MnK2Cl4Br2 (I4/mmm, #139), -1.2% biaxial strain in the (001) plane / MACE-MPA-0 (machine-learned potential) / lowest ω_opt(Γ) (< 0 if imaginary): -25.76 1/cm
Ti5Mo (Cmmm), on the lattice of V5Mo / DFT-PBEsol / lowest ω_opt(Γ) (< 0 if imaginary): 76.67 1/cm
MgZrIrCu (F-43m) / WC / lowest ω_opt(Γ) (< 0 if imaginary): 107.6 1/cm
In3Ag2LiO6 (C2/m, #12) / MACE-MPA-0 (machine-learned potential) / lowest ω_opt(Γ) (< 0 if imaginary): 53.81 1/cm